Computed values

Ga5PAs3Sb (space group No. 8) / DFT-r2SCAN / mean atomic volume: 23.3 Å³/atom